DFT results

With HSE06 on r²SCAN geometries, we obtain for an In atom (neighbours O at 2.13, 2.17, 2.18, 2.19, 2.25 and 2.26 Å; nearest metal In at 2.99 Å; 2.72 Å from the defect) at interstitial H (charge +1; as a hydroxyl; nearest metals Zn at 2.5 Å, Zn at 2.6 Å, In at 2.7 Å, In at 2.8 Å and Ga at 2.9 Å) in amorphous In-Ga-Zn oxide (In:Ga:Zn = 1:1:2) (remark: such values missed their lab check, which had only other elements; a learned potential made the glass; includes a lasting rearrangement of the glass) a quadrupole coupling C_Q of ¹¹⁵In of 144 MHz and a field-gradient asymmetry η of 0.71.
With harmonic transition-state theory on optB88-vdW//rev-vdW-DF2, we obtain for the reaction HCl* → Cl* + H* on Sc/Si-terminated ScSi(010) (axes c < a < b) (remark: the same calculation in rev-vdW-DF2 missed its lab check on barriers; the program warned about an electronic state; probably too high; no saddle, as the path falls straight to the products; a reactant or product has no intact minimum) a log10 of the backward rate constant in s⁻¹ (300 °C, per site at unit coverages) of -7.8.
With BEEF-vdW on rescaled rev-vdW-DF2 geometries, we obtain for a single Ru_Si defect in the first atomic layer of Co/Si-terminated CoSi(100) (remark: the same calculation in rev-vdW-DF2 missed its lab check on pure metals; the clean slab may be magnetic) a substitution energy (Ru taken from solid Ru, Si returned to solid Si) of 2.09 eV.
Calculations on an intermediate of the gas-phase silylation Rh(acac)(cod) + Si2H6 → Rh(SiH3)(cod) + SiH3OC(CH3)(CHC(CH3)(O)) (singlet, whose only reacting bonds are the old Rh-O and the new Rh-Si; acac: acetylacetonate, cod: 1,5-cyclooctadiene) with ωB97X-D3(BJ) yield a Si-O distance (bond that the reaction forms) of 2.72 Å and a Si-O Mayer bond order (bond that the reaction forms) of 0.03.
Calculations on the reaction CH3C* → CH3* + C* on Al/Sc-terminated Al3Sc(111) with RPBE//rev-vdW-DF2 (remark: not checked against measurements; an adsorbed atom has sunk below the surface) yield a reaction energy (each species adsorbed separately) of -0.14 eV.
Calculations on SiH3Cl/Mo5Si3(110) (Si-terminated) with detailed balance with unit sticking on optB88-vdW//rev-vdW-DF2 (remark: the same calculation in rev-vdW-DF2 missed its lab check on binding energies) yield a log10 of the desorption rate constant in s⁻¹ (200 °C) of 4.1, a log10 of the desorption rate constant in s⁻¹ (300 °C) of 6.2 and a log10 of the desorption rate constant in s⁻¹ (400 °C) of 7.6.
Calculations on a Pca2_1 ZrO2 (101) slab in vacuum (8 cation layers) (polar c axis, in-plane lattice parameters relaxed, as-cut surface areas, clean surfaces, faces labeled by the as-cut polarization) with LDA on r²SCAN+rVV10 geometries (remark: not checked against measurements; the film left that phase as it relaxed, and what it became depends on the search) yield an excess energy per surface area (mean of both faces, relative to the crystal) of 1.875 J/m², an energy relative to the bulk monoclinic (P21/c) phase of 582.4 meV per cation and a vacuum level at the polarization's positive face minus that at its negative face of -0.96 eV.
With RPBE//rev-vdW-DF2, we obtain for H atom transfer from adsorbed CH3O to the Si-terminated Mo3Si(110) surface, leaving HCHO* (remark: not checked against measurements) a reaction energy (each species adsorbed separately) of 0.99 eV.
With DFT (r2SCAN), we obtain for hydrogen-occupied oxygen vacancy (one H) in a-In-Ga-Zn-O, metal atomic ratio In:Ga:Zn = 10:1:1 (q = -1, H–Ga = 1.59 Å, nearest O at 2.79 Å from H) (remark: a learned potential made the glass; this method's wavenumbers just missed their lab check) a highest harmonic wavenumber of H of 1753 cm-1 and a Bader charge of H of -0.45 e.
With LDA on r²SCAN+rVV10 geometries, we obtain for an isolated slab with 6 metal-atom layers built from bulk P42/nmc ZrO2 in the (101) orientation (indexed on a 3.6 × 3.6 × 5.2 Å cell, 1×2 cell, bare, doped with 2 Y for Zr and 1 O vacancy per 91 Å² cell, dopants in the outermost cation layer) (remark: the same calculation in r2SCAN+rVV10 missed its lab check) a segregation energy from the film's middle (negative if favorable) of -0.796 eV per Y.
Calculations on the reaction EtCpH* → (EtCp)* + H* on Al-terminated RuAl(100) (EtCpH: 1-ethylcyclopentadiene) with RPBE//rev-vdW-DF2 yield an activation barrier from the adsorbed reactant of 0.53 eV and an energy of the transition state relative to the gas-phase reactant of 0.23 eV.
Calculations on a surface Mo atom (bonded to 10 Mo, and to 3 C of the adsorbate; 0.1 Å above the adsorbate-free surface's top heavy atom) beside the adsorbed product of the step RuCp2 → Ru(C5H5)* + C5H5* on adsorbate-free Mo(110) (coverage 0.89 × 10¹⁴ cm⁻²) with PBEsol ΔSCF on r²SCAN+rVV10 geometries (remark: its lab check passed, but had no case like this; the product may have lower forms) yield a core-level Mo 3d5/2 binding energy (from the Fermi level, calibrated to one measured line) of 227.77 eV and a core-level Mo 3d5/2 binding-energy shift (relative to the substrate's own line) of -0.12 eV.